{"compound": "Cs2MgBe2Se4", "space_group": "C2/m", "method": "r2SCAN+rVV10", "electron effective mass for density of states calculations [m_e]": 0.89, "effective density of states in the conduction band at 300 K [cm^-3]": 2.1e+19, "energy separation between the two lowest conduction bands [eV]": 0.34, "hole effective mass [m_e]": 0.93, "hole DOS mass mdh [m_e]": 3.5, "NV (300 K) [cm^-3]": 1.7e+20}
{"compound": "KSrSb", "space_group": "P4/nmm", "method": "r2SCAN+rVV10", "basal-plane hole effective mass [m_e]": 3.8, "hole eff. mass (c direction) [m_e]": 10}
{"compound": "Y2Co2Ag", "space_group": "Cmmm", "method": "r2SCAN meta-GGA", "worst-axis ρ0λ [×10⁻¹⁶ Ω m²]": 35.4}
{"compound": "sarcopside-type cobaltous phosphate", "method": "HSE06 hybrid DFT", "calculated direct gap Eg^dir [eV]": 4.57}
{"compound": "murdochite-type Mg6MnO8", "method": "HSE06 hybrid DFT", "largest unsigned sphere-projected magnetic moment among manganese sites [μ_B]": 2.67}
{"compound": "Ba2Fe3HP6O22", "space_group": "P-1", "method": "r2SCAN+U shifted to the HSE06 gap", "n∞": 1.72, "ε_inf": 2.95, "optical constant n at 589 nm": 1.75, "long-wavelength refractive-index anisotropy": 0.043, "birefringence Δn at 589 nm": 0.049, "Abbe number Vd": 30}
{"compound": "Sc3Sn", "space_group": "Pm-3m", "method": "r2SCAN meta-GGA", "avg. Bader charge (Sc) [e]": 0.81, "avg. Bader charge (Sn) [e]": -2.43}
{"compound": "CaLaAgSe3", "space_group": "Cmcm", "method": "r2SCAN+rVV10", "electron occupation of the 4d subshell per silver atom": 9.8, "Ag 4d-band center vs. VBM (occupied states) [eV]": -3.97, "electron occupation of the 5d subshell per lanthanum atom": 1.9, "electron occupation of the 4f subshell per lanthanum atom": 0.2, "La 4f-band center vs. VBM (occupied states) [eV]": -1.23, "electron occupation of the 4p subshell per selenium atom": 4.9}